First-principles data

Calculations on pekovite (SrSi2B2O8) (at T = 300 K) with DFT (r2SCAN) yield an intragrain lattice thermal conductivity along a for a grain size of 100 nm of 3.4 W/(m K), a b-axis κph within one 100 nm crystallite of 4.4 W/(m K) and a lattice thermal conductivity along the c axis within a single 100 nm grain of 3.7 W/(m K).

With r2SCAN + spin-orbit coupling, we obtain for n-type carriers in Ag1 N1 O3 (R3c) a thermopower S with 1e+18 carriers/cm³ at 300 K of -582 uV/K, a thermopower S with 1e+19 carriers/cm³ at 300 K of -384 uV/K, a thermopower S with 1e+20 carriers/cm³ at 300 K of -195 uV/K and a thermopower S with 1e+21 carriers/cm³ at 300 K of -58 uV/K.

Calculations on H2 O4 U1 (Cmce) with r2SCAN+rVV10 (remark: without LO-TO splitting) yield a maximum zone-center phonon frequency (no LO-TO splitting) of 3460 1/cm.

Calculations on CuPt-ordered In0.5Ga0.5As with r2SCAN + spin-orbit coupling (remark: The undoped crystal's own electrons and holes change the coefficient by 10 μV/K or more up to 10¹⁸ per cm³ at 300 K, up to 10¹⁹ at 600 K and up to 10¹⁹ at 900 K, and the second set's often at heavier doping and lower temperature too. Those values, of which some even have their sign reversed, hang on the gap, and on giving electrons and holes the same relaxation time. r2SCAN usually makes a gap too narrow. HSE06 gives these bands a gap of 0.38 eV) yield an electrical conductivity per relaxation time σ/τ of the undoped material at 300 K of 0.11 ×10¹⁸ per Ω m s, an electrical conductivity per relaxation time σ/τ of the undoped material at 600 K of 0.62 ×10¹⁸ per Ω m s and an electrical conductivity per relaxation time σ/τ of the undoped material at 900 K of 1.5 ×10¹⁸ per Ω m s.